DFT results

Calculations on Ba2RhIr3Sb4 (P-4m2) with r2SCAN yield a Drude plasma frequency of 3.54 eV, a root mean square (RMS) electron velocity on the Fermi surface of 4.83 ×10⁵ m/s, a product of resistivity and mean free path of 20.1 ×10⁻¹⁶ Ω m², a minimum plasma energy ħω_p of 1.93 eV, an ωp,max of 4.12 eV and a ρλ product along the best axis of 14.6 ×10⁻¹⁶ Ω m². With r2SCAN, we obtain for Mg3Pd12Bi (#123) a Drude plasma frequency of 3.57 eV, a root mean square (RMS) electron velocity on the Fermi surface of 3.28 ×10⁵ m/s, a product of resistivity and mean free path of 16.3 ×10⁻¹⁶ Ω m², a minimum plasma energy ħω_p of 3.28 eV, an ωp,max of 3.71 eV and a ρλ product along the best axis of 14.3 ×10⁻¹⁶ Ω m².